Computed values

crystal  functional  remark  surface reaction energy ΔE, each adsorbate in its own cell [eV]
decomposition of surface-bound H$_{2}$O to surface-bound OH and hydrogen adatom on Rh(100)  rev-vdW-DF2  not checked against measurements  -0.31